DFT results

| Formula | Space group | Method | Remark | E_f [eV/atom] |
|---|---|---|---|---|
| Co2PdCu3Sn2 | Fmmm, #69 | PET-OMat-S (machine-learned potential) | - | 0.0 |
| Hf4VN4 | I4/m, #87 | r²SCAN+SOC | doubtful: it includes the strain energy of another functional's geometry | -1.6 |
| Hf3Te | I-4, #82 | SevenNet-l3i5 (machine-learned potential) | - | -0.4 |
| Rb2PdH2 | I4/mmm, #139 | r²SCAN | - | -0.3 |
| Au7Ag5 | C2/m, #12 | r²SCAN | - | -0.1 |
| Ti2RuAl3 | P63/mmc | GGA-PBEsol | - | -0.5 |
| Sb4S2SeTe3 | Cm, #8 | PET-OMAD-S+D3(BJ) (machine-learned potential) | - | -0.2 |
| SrAgBi | F-43m, #216 | r²SCAN+D3(BJ) | - | -0.6 |
| CdHg4S2Se3 | Imm2, #44 | r²SCAN+D3(BJ) | doubtful: it includes the strain energy of another functional's geometry | -0.3 |
| W3SeO12 | C2, #5 | GGA-PBEsol | - | -1.7 |
| Sn14SiC | I-42m | vdW-DF-C09 | doubtful: it includes the strain energy of another functional's geometry | 0.2 |
| HfTi2Pt2NiAl3 | Amm2, #38 | PET-OMat-S (machine-learned potential) | - | -0.8 |